r²SCAN predicts that the (100) surface of K2NaSbO4 in I-4 (12.2 Å film) has an ionization energy of 6.33 eV.